Simulation summary

Within HSE12s, an Au<sub>Rh</sub><sup>0</sup> center (11-fold site) in Ti<sub>3</sub>Rh<sub>4</sub>Au (R-3m) (32-atom supercell) is found to have a D(E) averaged from about 0.4 eV below to about 0.4 eV above E<sub>F</sub> of 0.540 states/eV per atom.
A Va<sub>Ge</sub><sup>0</sup> center (next to 2 Ge and 8 Mo) in VMo<sub>4</sub>Ge<sub>3</sub> (C2/c) (32-atom supercell) was studied in BEEF-vdW, where its D(E) averaged from about 0.4 eV below to about 0.4 eV above E<sub>F</sub> equals 0.712 states/eV per atom.
VGe<sub>2</sub> (I4/mmm) was studied in WC, where its D(E) averaged from about 0.2 eV below to about 0.2 eV above E<sub>F</sub> equals 0.424 states/eV per atom and its Fermi-surface average of v<sub>F</sub> equals 4.890 10⁵ m/s.
FeRu<sub>5</sub>Sn<sub>6</sub> (C2/m) was studied in HSE, where its computed bandgap energy equals 0.00 eV.
The (11-20) face of Nb<sub>2</sub>Mo<sub>3</sub> (R-3m) (9.0 Å thick film) was studied in HSEsol, where its work function Φ equals 4.53 eV.
Within r²SCAN, TiVS2 (P-31m) is found to have a computed bandgap energy of 0.00 eV.
Within HSE, the (001) face of Li<sub>3</sub>Ba<sub>2</sub>NbN<sub>4</sub> (C2/c) (9.6 Å thick film) is found to have a surface energy per unit area of 0.88 J/m2.
Within r²SCAN, a Va<sub>Se</sub><sup>0</sup> center (site 4 of 4) in Mg<sub>4</sub>CdZnSe<sub>6</sub> (P2/m) (24-atom supercell) is found to have an average outward displacement of the defect's nearest neighbors of 0.035 Å and a largest displacement of a host atom of 0.059 Å.
Ag substituting for Ir (site 1 of 3) in La2ScIr4Sb3 (C222) (1 in 12) was studied in r²SCAN, where its D(E) averaged from about 0.4 eV below to about 0.4 eV above E<sub>F</sub> equals 0.581 states/eV per atom.
The (010) surface of MgVO3 (Cmcm) (15.2 Å film) was studied in HSE12s (remark: doubtful: it includes the strain energy of another functional's geometry), where its surface energy per unit area equals 0.84 J/m2.
Within r²SCAN, the (001) face of SrV<sub>2</sub>O<sub>6</sub> (C2/c) (11.2 Å thick film) is found to have a VBM depth below vacuum of 6.90 eV.
The (11-20) surface of K4CdBi2 (R-3m) (12.2 Å film) was studied in HSE, where its mean nearest-neighbour distance equals 3.197 Å, its vertical distance between the film's topmost and bottommost nuclei equals 9.168 Å and its min. internuclear distance equals 2.739 Å.